{"compound": "ordered Zr2Ge0.5Si0.5", "space_group": "I422", "system": "under biaxial strain of -1.5% in the (100) plane", "method": "MACE-MPA-0 (machine-learned potential)", "remark": "without LO-TO splitting", "ω_max(Γ) [1/cm]": 240}
{"compound": "CuO3Sr2", "space_group": "Immm", "system": "(010) biaxial strain, ε_∥ = +2%, ε_⊥ = 0", "method": "r2SCAN meta-GGA", "remark": "without LO-TO splitting", "ω_max(Γ) [1/cm]": 520}
{"compound": "BrCl2Rb", "space_group": "R-3m", "method": "HSE06 hybrid DFT", "remark": "without LO-TO splitting", "ω_max(Γ) [1/cm]": 282}
{"compound": "NaBaHgSb", "space_group": "F-43m", "method": "PET-OMAD-S (machine-learned potential)", "remark": "without LO-TO splitting", "ω_max(Γ) [1/cm]": 124}